Simulation summary

Fe₂BaO₄ [Ima2, #46] (double counting: following, kelvin: 600) was studied in PBEsol+DMFT at 600 K, paramagnetic, where its band gap of the paramagnetic state from DMFT equals 4.0 eV, its largest screened local moment along one axis from paramagnetic DMFT equals 4.6 Bohr magnetons and its largest DMFT instantaneous local moment m_inst along the spin quantisation axis equals 4.67 Bohr magnetons. Within G₀W₀@r2SCAN, SnCdCs₂ [Cmcm, #63] (start: r²SCAN) is found to have a lowest direct QP gap from one-shot GW starting from r2SCAN of 0.82 eV and a r2SCAN-based G0W0 direct–fundamental gap difference of 0.00 eV.